First-principles data

crystal  symmetry  system  theory  remark  result
isolated neutral K–Zr atom pair  -  lowest state found, V(r)/(Z_1Z_2e²/4πε_0r)  scalar-relativistic r2SCAN  not checked against measurements; r2SCAN's free Zr atom has a configuration that isn't the lowest in CCSD(T)  screening function at an interatomic distance of 2.8 Å -6.71e-05
amorphous gallium zinc oxide with an atomic Ga:Zn ratio of 1:1  -  Zn atom (bonded to 3 O; to 4 O without the defect; 2.62 Å from the defect) at an O vacancy (charge +2; the missing O was bonded to 2 Ga and 2 Zn; nearest metals Ga at 2.5 Å, Zn at 2.6 Å, Zn at 3.0 Å, Ga at 3.1 Å and Zn at 3.1 Å)  HSE06 on r2SCAN geometries  such values missed their lab check; a learned potential made the glass  nuclear quadrupole coupling constant C_Q of ⁶⁷Zn 52.2 MHz
SiI3CH3(ads) on PtSi(011) (b < a < c setting) with outermost Si layer  -  -  detailed balance with unit sticking on rev-vdW-DF2  this method missed its lab check on binding energies  desorption rate constant at 200 °C, log10(k/s⁻¹) 10.7; desorption rate constant at 300 °C, log10(k/s⁻¹) 11.8; desorption rate constant at 400 °C, log10(k/s⁻¹) 12.5
bcc Mo(110) capped with a thin melt-quenched MoO3 layer  -  layer areal density 43 atoms/nm², average of 2 samples, 112 Å² in-plane cell  r²SCAN  a learned potential made the layer  mean adsorbate–surface bond length d(Mo–Mo) 3.08 angstrom; average interfacial Mo-O bond length (added atoms to substrate) 2.13 angstrom
zinc blende indium monoarsenide  #216  vanadium dopant on an In site  r2SCAN+rVV10  -  no. of unpaired e⁻ (charge 0) 2; V local moment for q = 0 (PAW sphere) 1.96 μ_B
an isolated pair of neutral N and Tc atoms  -  lowest electronic state found, relative to the separate atoms  scalar-relativistic Hartree-Fock  not checked against measurements  interaction potential at an internuclear distance of 1 Å 33.34 eV; interaction potential at an internuclear distance of 1.1 Å 17.89 eV; interaction potential at an internuclear distance of 1.2 Å 9.239 eV; interaction potential at an internuclear distance of 1.3 Å 4.543 eV; interaction potential at an internuclear distance of 1.4 Å 2.241 eV
Zn(C2H4)(C2H5) + H2O abstraction channel of the gas-phase Zn(C2H5)2 + OH reaction  -  -  CCSD(T)//ωB97X-D3(BJ)  -  ΔrH(298 K) -104.9 kJ/mol
Cu2O(100) with a bridging OH density of 5.6 nm⁻², as a model of the native oxide on Cu  -  reaction Hf(NMe2)4 → Hf(NMe2)3* + NMe2* (Hf(NMe2)4 = tetrakis(dimethylamido)hafnium) at a full inhibitor layer of 3-hexyne (bound by hexyne + H* → C6H11*; 2.8 per nm²), A = 1.43 nm² per cell  HSE06-D3(BJ)//r2SCAN+rVV10  not checked against measurements; a higher saddle may lie on the way; an unconfirmed saddle  transition-state energy relative to the separated reactants 2.34 eV; reaction barrier from the adsorbed state 2.94 eV
gaseous GeH2MeCl  -  name: chloro(methyl)germane  CCSD(T)//ωB97X-D3(BJ)  not checked against measurements  vertical IP 10.96 eV; adiabatic ionization energy 10.30 eV
Si4O5N2 on Si(001)  -  Si dangling bond (backed by three Si, a centre of the Pb family) near the interface, 0.9 Å into the Si from interface 1, total charge 0, reaction: Si-H + H′2 → Si-H′ + HH′  HSE06 + transition-state theory with a kT/h prefactor  one path at one site in one model; this method missed its lab check  log10 of the forward rate constant (s⁻¹) from the ZPE-corrected barrier at 125 °C -11.1; log10 of the forward rate constant (s⁻¹) from the ZPE-corrected barrier at 400 °C -1.1; zero-point-corrected log10 of the reverse reaction rate in s⁻¹ at 125 °C -10.1; zero-point-corrected log10 of the reverse reaction rate in s⁻¹ at 400 °C -0.5
La(iPrCp)3 adsorbed on bare Cu(111)  -  coverage 0.67 per nm², intact  rev-vdW-DF2  -  shortest C-Cu bond length between adsorbate and surface 2.39 angstrom
Mo adatom on Al-terminated A15 Mo3Al(210)  -  most stable bulk-truncated termination  GGA-PBEsol  the same calculation in r2SCAN missed its lab check on pure metals' adatoms; a lower path may exist; this ideal face wouldn't be stable in equilibrium  energy barrier to migration at right angles to [001] 2.59 eV; activation energy for diffusion perpendicular to [001] (formation + migration), stoichiometric crystal at 300 °C 3.02 eV
breaking of the W-O bond in a cluster model of WO3, WO2(OH)-OWO2OH, on reaction with HF2⁻ in the aqueous phase  -  3 added explicit waters, c(etchant) = 1 mol/L, via initial addition of the new group to the metal  ωB97M-V/SMD//B3LYP-D4  this method missed its lab check; includes the metal's uptake of water; the metal may hold too few waters; forms with a further bridge, which can be much lower, were left out  Eel(product complex) − Eel(separated reactants) -123.2 kJ/mol
(Zn, Ta) co-doped SrTiO3 perovskite (1 Zn and 2 Ta on Ti sites per 8 f.u.)  -  most stable configuration found, fully relaxed, P1 symmetry, pseudocubic a ≤ b ≤ c  GGA-PBEsol  not checked against measurements; the cell is polar, so this may be a frozen ferroelectric's response; omits the quantum motion that keeps real SrTiO3 non-polar; includes local shifts around the defects  P_ionic from formal oxidation states 10.0 μC cm⁻²
the gas-phase dissociative ionization e⁻ + AcOH → CH2C(O)OH⁺ (rearranged) + H + 2 e⁻  -  parent molecule: acetic acid  PBE0-D3(BJ)//ωB97X-D3(BJ)  -  0 K thermochemical limit for the reaction 12.40 eV
interstitial H near the interface of nitrided SiO2 on the polar faces of 4H-SiC  -  3.5 Å into the amorphous SiO2 from interface 1, the Si face, (0001), of 4H-SiC against nitrided SiO2, bonded to 1 C at charge +1, bonded to 1 Si at charge -1, Fermi level at the VBM of 4H-SiC, against H2 molecules  HSE  one site in one model; not checked against measurements  E_form(q = 0) 2.31 eV
zircon-type ZrSiO4  -  V_{O}-V_{Si} pair, charge -2, atom: O with 2 Zr at 1.92 to 2.02 Å, 1.7 Å from the defect  HSE06 ΔSCF on r2SCAN geometries  such values missed their lab check  O 1s BE shift vs. pristine crystal -2.89 eV
gas-phase protolysis Ni(CH2CHCH2)Cp + N2H4 → Ni(NH2NH)Cp + CH3CHCH2  -  -  PBE0-D3(BJ)//ωB97X-D3(BJ)  the same calculation in ωB97M-V missed its lab check on activation energies  298 K activation enthalpy for the singlet channel measured from the separated-reactant asymptote 58.0 kJ/mol
α-quartz SiO2(10-10) with 7.6 vicinal silanols per nm²  -  etch step (*O)3Si(OH) + HF(g) → (*O)3SiF + H2O(g) (HF replacing OH), 1.31 nm² cell  rev-vdW-DF2//r2SCAN+rVV10  r2SCAN+rVV10 missed its lab check on barriers  activation energy Ea with respect to the adsorbed reactant state 1.19 eV; transition-state energy relative to the separated reactants 0.56 eV; ΔE‡_rev (adsorbed products → TS) 1.25 eV
amorphous InGaZnO4 with a low mass density of 5.24 g cm⁻³  -  Zn atom (with a share of the trapped electrons; neighbours O at 1.92, 1.94 and 2.02 Å; nearest metal In at 2.64 Å; 1.94 Å from the defect) at an O vacancy holding one H (charge -1; as H on metal; the missing O was bonded to 1 In, 1 Ga and 1 Zn; nearest metals In at 1.5 Å, Ga at 1.7 Å, Zn at 1.9 Å, Zn at 3.4 Å and Zn at 3.4 Å)  r²SCAN  such values missed their lab check; a learned potential made the glass; metals trap two of the electrons, and in HSE06 such forms are almost never as stable as charge +1  nuclear quadrupole coupling constant C_Q of ⁶⁷Zn 15.7 MHz; quadrupole asymmetry parameter η 0.72
non-crystalline In–Ga–Zn oxide with [In]:[Ga]:[Zn] = 1:3:2  -  Ga atom (neighbours O at 1.80, 1.90 and 1.92 Å; nearest metal In at 3.03 Å; 2.33 Å from the defect) with the most spin in its sphere at an O vacancy holding one H (charge 0; as H on metal; the missing O was bonded to 1 In and 3 Ga; nearest metals Ga at 1.7 Å, In at 2.2 Å, Ga at 2.3 Å, Ga at 2.4 Å and Ga at 3.0 Å)  LAK on r2SCAN geometries  a learned potential made the glass; this form is never the stable one in HSE06  spin-up minus spin-down s-electron count in the atomic PAW sphere 0.083 electrons; p-orbital spin population in the atom's PAW sphere 0.097 electrons; d component of the site-projected spin magnetisation (PAW sphere) 0.008 electrons
CH3C(O)CHCCHCH adsorbed on the Ir (111) facet  -  -  r2SCAN+rVV10//rev-vdW-DF2  the same calculation in rev-vdW-DF2 missed its lab check  formation energy taking CH4(g), H2O(g) and H2(g) as reference states 5.41 eV
the gas-phase reaction Ti(NHMe)(NMe2)3 → TiH(NMe2)3 + HN=CH2  -  -  CCSD(T)//PBE0-D3(BJ)  not checked against measurements  enthalpy of activation at 298 K (one step) 199.4 kJ/mol
OH on O-precovered Mo(110) (half monolayer, threefold hollows, 2×1 periodicity)  -  0.89 intact molecules per nm²  RPBE  not checked against measurements  adsorption energy (negative if bound) -3.58 eV
cleavage of chlorine from surface-bound SiCl2F2, with SiClF2 and Cl both staying adsorbed, on CoSi2(111) terminated by silicon  -  -  RPBE//rev-vdW-DF2  -  transition-state energy referenced to the vapor-phase reactant 1.48 eV
monoclinic gallium sesquioxide  -  vacancy-assisted diffusion of substitutional Mg on Ga sites, path: the lowest for long-range travel along one line, charge -4  r²SCAN  the pair may not be bound; a rival form or path lies close; not checked against measurements  migration energy Em at ΔV/V0 = -1.5% (hydrostatic) 1.948 eV; migration energy Em at ΔV/V0 = +1.5% (hydrostatic) 2.056 eV; diffusion barrier at +2% equibiaxial strain in the (001) plane 2.079 eV; diffusion barrier under uniaxial [100] loading, strain -1% 1.908 eV; diffusion barrier under uniaxial [100] loading, strain +1% 2.096 eV
reaction Ru(dmbd)(CO)3(g) + 17/2 O2(g) → Ru(s) + 6 CO2(g) + 3 CO(g) + 5 H2O(g)  -  dmbd: 2,3-dimethylbutadiene  RPBE//rev-vdW-DF2  this method missed its lab check, putting depositions too far uphill  ΔE_rxn (electronic) -32.06 eV; ΔG at 200 °C with each gas at 1 bar -34.90 eV; ΔG at 300 °C with each gas at 1 bar -35.50 eV; ΔG at 400 °C with each gas at 1 bar -36.09 eV
initially bare RuAl(110), after adsorbing 1.0 H per nm²  -  removal of one surface atom as Ru(g), 1.00 nm² cell  RPBE//r2SCAN+rVV10  not checked against measurements; an upper bound; r2SCAN+rVV10's magnetism here may be an artefact  lowest removal energy found among the sites, with any ligands supplied by the surface 6.57 eV
H/Si(110) (H-capped everywhere but the reacting site)  -  band of the bend of SiH bonded to two Cl and Ge (the lower in wavenumber of 2 such; one mode per cell) at the reacting site after the step SiH2Cl2(g) → SiHCl2* + H* (at two bonded surface atoms (bare Ge and bare Ge)), in-plane cell area of 1.3 nm²  GGA-PBEsol  the product may have lower forms  harmonic vibrational frequency 699 cm⁻¹
monoclinic hafnium(IV) oxide  #14  point defect Mn_{Hf}, total spin moment of 4 μB in the -1 charge state and 5 μB in the -2 charge state  HISS + one-dimensional multiphonon theory with HSE06 coupling  such values missed their lab check badly, and real capture can be far faster  direct multiphonon electron capture cross-section at 300 K, charge state -1 7.1e-22 cm²
non-crystalline In–Ga–Zn oxide with [In]:[Ga]:[Zn] = 2:2:1  -  O atom (bonded to 2 Ga and 2 Zn at 1.92 to 2.13 Å), sample 6, generated by quenching, no defect introduced  LAK on r2SCAN geometries  such values missed their lab check; a learned potential made the glass  electric quadrupole coupling constant C_Q of the O-17 nucleus -3.16 MHz
amorphous Si3N4 with surface densities of 4.3 NH2 and 4.3 NH per nm²  -  methoxo(methyl)bis(methylcyclopentadienyl)hafnium adsorbed on a full inhibitor layer of butanal (bound by butanal → C4H8O*; 0.9 per nm²), A = 1.16 nm² per cell  HSE06-D3(BJ)//r2SCAN+rVV10  not checked against measurements; one patch of a glass that a learned potential made; the slab has a lower form  molecular ΔE_ads (negative for binding) -1.21 eV